Calculated properties

With harmonic transition-state theory on RPBE//rev-vdW-DF2, we obtain for the reaction ring-C6* → chain-C6* on Si-terminated tetragonal MoSi2(112) (chain-C6: a chain of bare carbon atoms, ring-C6: a ring of bare carbon atoms) (remark: a pose that displaces a surface atom is lower; the surface itself rearranges) a log10 kf(200 °C) in s⁻¹ of 3.9, a log10 kf(300 °C) in s⁻¹ of 5.5 and a log10 kf(400 °C) in s⁻¹ of 6.7.
Calculations on the surface reaction cyclo[C(CH(CH3)2)CH2CH2CH(CH3)CHCH](a) → cyclo[C(CH(CH3)2)CH2CH2C(CH3)CHCH](a) + H(a) on the Ru(0001) facet with harmonic transition-state theory on RPBE//rev-vdW-DF2 yield a log10 kf(200 °C) in s⁻¹ of 8.2, a log10 kf(300 °C) in s⁻¹ of 9.2, a log10 kf(400 °C) in s⁻¹ of 9.9 and a log10 of the reverse rate constant in s⁻¹ at 300 °C, per site at unit coverages of 7.8.
With harmonic transition-state theory on optB88-vdW//rev-vdW-DF2, we obtain for the elementary step HCO* → CH* + O* at the Al/Ni-terminated (110) surface of NiAl (remark: the same calculation in rev-vdW-DF2 missed its lab check on barriers) a log10 kf(200 °C) in s⁻¹ of 6.8, a log10 kf(300 °C) in s⁻¹ of 7.8, a log10 kf(400 °C) in s⁻¹ of 8.6 and a log10 of the reverse rate constant in s⁻¹ at 300 °C, per site at unit coverages of -1.8.
With harmonic transition-state theory on r²SCAN+rVV10//rev-vdW-DF2, we obtain for SiH3Cl* → SiH3* + Cl* on Cu(111) (remark: the same calculation in rev-vdW-DF2 missed its lab check on barriers) a log10 kf(200 °C) in s⁻¹ of 9.2, a log10 kf(300 °C) in s⁻¹ of 9.8, a log10 kf(400 °C) in s⁻¹ of 10.2, a log10 of the reverse rate constant in s⁻¹ at 300 °C, per site at unit coverages of 4.1 and a log10 of the reaction probability per gas-surface collision at 300 °C of -0.1.